Computed values

According to LAK on r2SCAN geometries, an O atom (bonded to 3 In and 1 Ga at 1.91 to 2.44 Å) in amorphous In-Ga-Zn-O (In:Ga:Zn = 2:3:1) (defect-free, quenched sample 8) (remark: such values missed their lab check; a learned potential made the glass) has a ¹⁷O C_Q of 2.96 MHz.
According to B2GP-PLYP-D3(BJ)//ωB97X-D3(BJ), gaseous ScH(NEtMe)2 (name: bis(ethylmethylamido)hydridoscandium) (remark: not checked against measurements) has a vertical ionization potential of 7.85 eV, an IP_ad (cation rearranges during geometry optimization) of 7.13 eV, an AEA of 0.28 eV and an anion VDE of 0.50 eV.
At the optB86b-vdW on r2SCAN geometries level, Be diffusing by the vacancy mechanism in molybdenum phosphide (P6̄m2) (on P's site, paired with a vacancy of P, rich limits set by the pure elements or spontaneous vacancies, ignoring other compounds) (remark: the same calculation in r2SCAN missed its lab check; diffusion in real samples may be far faster) shows a diffusion activation energy at the equilibrium vacancy concentration under Mo-rich conditions of 3.86 eV and a diffusion activation energy at the equilibrium vacancy concentration under P-rich conditions of 5.23 eV.
According to BEEF-vdW + harmonic transition-state theory on rescaled rev-vdW-DF2 geometries and vibrations, N diffusing outward at the Cu(100) surface (the most weakly bound atom of an adsorbed layer of 5.1 N atoms/nm² (3 per cell), with the others left on the surface, from its most stable site up to 2.15 Å deep to that on the surface) (remark: not checked against measurements) has a decadic logarithm of the 200 °C rate coefficient in s⁻¹ of 8.1, a decadic logarithm of the 300 °C rate coefficient in s⁻¹ of 8.9 and a decadic logarithm of the 400 °C rate coefficient in s⁻¹ of 9.5.
According to r2SCAN+rVV10, the etch step (*Si)(*SiH)2SiBr + H2O(g) → (*Si)(*SiH)SiBr(OH) + *SiH2 (H2O breaking the Si-Si chain bond) on (110) surface of silicon with every outermost atom terminated by a single hydrogen atom (1.25 nm² cell) has a ZPE correction to the activation energy from the adsorbed state of -0.13 eV, a ZPE(TS) − ZPE(separated reactants) of -0.09 eV, a ZPE correction to the reactant adsorption energy of 0.04 eV and a zero-point vibrational energy (ZPVE) contribution to the reaction energy from isolated reactants to product of 0.03 eV.
According to TASK on r2SCAN geometries, bulk GaSb (F-43m) in which 3.12% of the gallium sites are occupied by beryllium (impurity density 5.5×10²⁰ cm⁻³) (periodic array of neutral dopants, at the undoped r2SCAN+rVV10 lattice, no spin-orbit coupling) (remark: the same calculation in HSE06 missed its lab check) has a theoretical bandgap shift upon doping, measured between the host-like band edges of 0.044 eV.
At the harmonic transition-state theory on rev-vdW-DF2 level, the dissociation of adsorbed H₂O into adsorbed OH and H on I-precovered Mo(321) (6.3 I atoms per nm²) (1.11 nm² cell) (remark: this method missed its lab check on clean surfaces' barriers) shows a base-10 logarithm of the forward reaction rate constant in s⁻¹ at 200 °C of 9.5, a base-10 logarithm of the forward reaction rate constant in s⁻¹ at 300 °C of 10.0, a base-10 logarithm of the forward reaction rate constant in s⁻¹ at 400 °C of 10.4 and a 300 °C reverse rate constant per site at unit coverages, log10(k/s⁻¹) of -0.3.
At the r2SCAN meta-GGA level, Be_Ga–B_Ga in wurtzite gallium nitride (charge 0, Cs symmetry, local vibrational mode: the 5th highest of 11, in a phonon gap) shows a mode kinetic energy fraction on N at 1.60 Å from the defect's B of 0.23, a mode kinetic energy fraction on N at 1.65 Å from the defect's B of 0.14, a mode kinetic energy fraction on N at 1.66 Å from the defect's B of 0.13, a proportion of the vibrational mode's kinetic energy localised on the boron of the defect of 0.11, a mode kinetic energy fraction on N at 1.67 Å from the defect's B of 0.10 and a proportion of the vibrational mode's kinetic energy localised on the beryllium of the defect of 0.08.
At the r2SCAN+rVV10 level, the reaction Si-N + H2 → Si-H + H-N of one molecule with one Si-N bond in hydrogenated amorphous silicon carbon nitride (SiCN:H) with 21 at.% H (model composition Si₄₆N₃₂C₂₆H₂₈) (at one 1.87 Å bond picked for a low transition state, with the attacked Si bonded to 3 N and 1 C, and the leaving N to 3 Si at angles of 108° and 133° to the bond, in the product) (remark: the glass is a bond-switching model) shows a net Bader charge of the silicon atom under attack of 2.91 e, a q_Bader(leaving N) of -2.00 e, a net atomic charge of the molecule's attacking H from Bader analysis of -0.68 e and an AIM charge on the hydrogen atom being transferred of 0.44 e.
At the transition-state theory on r2SCAN+rVV10 level, the reaction Zn-O + HF → Zn-F + H-O of one molecule with one Zn-O bond in vitreous Zn₂SiO₄ (at one 2.05 Å bond picked as typical, with the attacked Zn bonded to 4 O, and the leaving O to 1 Si and 2 Zn at angles of 104° and 116° to the bond) (remark: not checked against measurements; a learned potential made the glass; other bonds change too; rough, as the saddle's unstable mode wasn't resolved; no tunnelling or back reaction) shows a lg A at 25 °C (prefactor A in s⁻¹, incl. ZPVE contribution) of 12.7, a lg A at 400 °C (prefactor A in s⁻¹, incl. ZPVE contribution) of 12.7 and a lg A at 900 °C (prefactor A in s⁻¹, incl. ZPVE contribution) of 12.7.
According to r2SCAN+rVV10//rev-vdW-DF2, SiH₂OCH₃(ads) → SiHOCH₃(ads) + H(ads) on HfSi(210) (Si termination, b < c < a setting) (remark: the same calculation in rev-vdW-DF2 missed its lab check) has an energy barrier for the surface reaction from the adsorbed initial state of 0.34 eV.
According to r2SCAN ΔSCF on r2SCAN+rVV10 geometries, a surface Hf atom (bonded to 6 O and H; 1.0 Å below the adsorbate-free surface's top heavy atom) beside reacted SiHMe3 (split into C3H9Si (on Hf and O) and H (on Hf)) on bare monoclinic HfO2(001) (coverage 0.95 per nm²) (remark: its lab check passed, but had no case like this; the surface is metastable, as it has a lower form; other products may be lower; less sure for a transition metal in a compound) has a Hf 4f7/2 chemical shift referenced to the substrate's own Hf 4f7/2 line of -0.25 eV, a Hf 4f7/2 initial-state shift vs. the substrate line of -0.32 eV and a final-state contribution to the Hf 4f7/2 core-level shift relative to the substrate peak of 0.07 eV.
At the r2SCAN+rVV10 level, the reaction Ga-O + HCl → Ga-Cl + H-O of one molecule with one Ga-O bond in vitreous Ga₂O₃ (at one 1.85 Å bond picked as typical, with the attacked Ga bonded to 4 O, and the leaving O to 3 Ga at angles of 113° and 130° to the bond) (remark: this method missed its lab check on reaction energies; a learned potential made the glass; other bonds change too; the search is unsure in glasses with a metal; the molecule falls apart with no barrier; the attacked bond doesn't fully break; includes a lasting rearrangement of the glass) shows a reaction energy ΔE referenced to the isolated molecule and the bare glass, negative if favorable of 0.27 eV.
At the HSE06 on r2SCAN geometries level, a Ga atom (bonded to 4 O; 3.71 Å from the defect) at interstitial H (charge +1; as a hydroxyl; nearest metals Zn at 2.4 Å, Zn at 2.4 Å, Zn at 2.4 Å, Zn at 2.6 Å and In at 2.7 Å) in amorphous In-Ga-Zn oxide (In:Ga:Zn = 1:1:4) (remark: such values missed their lab check; a learned potential made the glass; includes a lasting rearrangement of the glass) shows a C_Q(⁷¹Ga) of -13.9 MHz.
According to r2SCAN meta-GGA, an O atom (bonded to 3 In and 1 Zn; 3.85 Å from the defect) at an O vacancy with one H 3.1 Å away (charge -1; as H on metal; the missing O was bonded to 4 In; the metals nearest to the vacant site are In at 1.7 Å, In at 1.9 Å, In at 2.2 Å, In at 3.1 Å and In at 3.7 Å) in amorphous In-Ga-Zn-O (In:Ga:Zn = 10:1:1) (remark: not checked against measurements; a learned potential made the glass; it may ionize in a larger cell; metals trap two of the electrons, and in HSE06 such forms are almost never as stable as charge +1; without the cell's charged background, about 0.2 eV higher per unit of positive charge; with the core hole its sign may differ) has an initial-state oxygen 1s core-electron binding energy minus its mean value in the film without defects of 0.17 eV and an initial-state O 1s core-level shift (CLS) from the same atom's binding energy in the pristine structure of 0.00 eV.
According to r2SCAN molecular dynamics, one impact of a neutral 75 eV Ar atom on bare Ru(0001) (incident along the normal, on a line that passes 0.77 Å from Ru at the top and 1.30 Å from Ru 2.0 Å below the top, slab at 0 K, depths below the host's highest atom, negative above it) (remark: one trajectory, not a mean) has a distance from the projectile to the nearest atom at 0.7 fs of 4.09 Å, a distance from the projectile to the nearest atom at 4.1 fs of 3.46 Å, a distance from the projectile to the nearest atom at 7.5 fs of 2.83 Å, a distance from the projectile to the nearest atom at 10.9 fs of 2.21 Å, a distance from the projectile to the nearest atom at 14.5 fs of 1.63 Å and a distance from the projectile to the nearest atom at 17.7 fs of 1.31 Å.